Computed values

zincblende BN, defect pair of C substituting for N and Si substituting for B, charge +1, spin 1/2, about C3v symmetry, nucleus: N with 4 B at 1.56 to 1.58 Å, 2.43 Å from the atom with the most spin, mean of 3 alike by HSE06 (remark: probably depends on the cell's size) => PAW-sphere p spin population of the atom 0.057 electrons
sapphire (Al2O3), defect pair of Y substituting for Al and Y substituting for Al, charge +1, spin 1/2, about C1 symmetry, nucleus: O with 4 Al at 1.86 to 1.99 Å, 2.57 Å from the atom with the most spin by HSE06 => PAW-sphere p spin population of the atom 0.041 electrons
HfSiO4 (I41/amd), F on O's site next to Y on Hf's site, charge -1, spin 1/2, about Cs symmetry, nucleus: O with 1 Si at 1.64 Å and 2 Hf at 2.12 to 2.18 Å, 2.88 Å from the atom with the most spin by HSE06 (remark: this charge is never the stable one) => PAW-sphere p spin population of the atom 0.033 electrons
w-AlN, defect pair of O substituting for N and Zr substituting for Al, charge -1, spin 1/2, about Cs symmetry, nucleus: N with 4 Al at 1.89 to 1.92 Å, 3.51 Å from the atom with the most spin, mean of 2 alike by HSE06 => PAW-sphere p spin population of the atom 0.008 electrons
polar orthorhombic HfO2 (Pca21, no. 29), defect pair of La substituting for Hf and Zr substituting for Hf, charge 0, spin 1/2, about C1 symmetry, nucleus: O with 3 Hf at 2.11 to 2.24 Å and 1 La at 2.43 Å, 4.66 Å from the atom with the most spin by HSE06 (remark: a lower, rearranged state exists; the electron may be partly the host's own) => PAW-sphere p spin population of the atom 0.015 electrons
wurtzite GaN (P63mc), Li on Ga's site next to Sc on Ga's site, charge 0, spin 1, about Cs symmetry, nucleus: Li with 4 N at 1.93 to 2.22 Å, part of the defect, 2.22 Å from the atom with the most spin by HSE06 => PAW-sphere p spin population of the atom 0.007 electrons
MgO (Fm-3m), Li on Mg's site next to N on O's site, charge -1, spin 1/2, about C4v symmetry, nucleus: N with 5 Mg at 2.10 to 2.14 Å and 1 Li at 2.23 Å, part of the defect and with the most spin by HSE06 => PAW-sphere p spin population of the atom 0.514 electrons
rutile TiO2, defect pair of Ga substituting for Ti and a vacancy on the O sublattice, charge +2, spin 1/2, about C1 symmetry, nucleus: Ti with 6 O at 1.87 to 2.14 Å, 2.14 Å from the atom with the most spin by HSE06 => PAW-sphere p spin population of the atom -0.003 electrons, N_d↑ − N_d↓ in the atom's PAW sphere -0.018 electrons
bixbyite In2O3 (Ia-3), As on O's site, charge +2, spin 1/2, about C1 symmetry, nucleus: O with 4 In at 2.14 to 2.24 Å, 3.56 Å from the atom with the most spin by HSE06 (remark: this charge is never the stable one) => PAW-sphere p spin population of the atom 0.028 electrons
beta-Ga2O3 (C2/m), S on O's site next to Zn on Ga's site, charge 0, spin 1/2, on the Ga site with 4 O at a mean 1.84 Å and the O site with 3 Ga at a mean 1.91 Å, about Cs symmetry, nucleus: O with 3 Ga at 1.84 to 1.95 Å, 2.89 Å from the atom with the most spin, mean of 2 alike by HSE06 (remark: this charge is never the stable one) => PAW-sphere p spin population of the atom 0.035 electrons
α-quartz SiO2 (P3221), interstitial Ir, charge 0, spin 1/2, about C1 symmetry, nucleus: O with 2 Si at 1.61 to 1.63 Å, 2.91 Å from the atom with the most spin by HSE06 => PAW-sphere p spin population of the atom 0.009 electrons
monoclinic ZrO2 (P21/c), Ru on Zr's site, charge +2, spin 1, about C1 symmetry, nucleus: O with 1 Ru at 1.99 Å and 2 Zr at 2.12 to 2.13 Å, 1.99 Å from the atom with the most spin by HSE06 (remark: the ground state is unsure) => PAW-sphere p spin population of the atom 0.025 electrons